First-principles data

HISS run on one hydrogen atom at an oxygen vacancy site in amorphous InGaZnO4 with a low density of 5.53 g/cm³ (remark: a learned potential made the glass; not checked against measurements; some of its traps are shallow in r2SCAN, and may ionise in a larger cell) finished: standard deviation of the ε(+1/-1) transition level across defect sites = 0.31 eV, σ of ε(+1/-1) over sites, after any downhill hop at each charge = 0.29 eV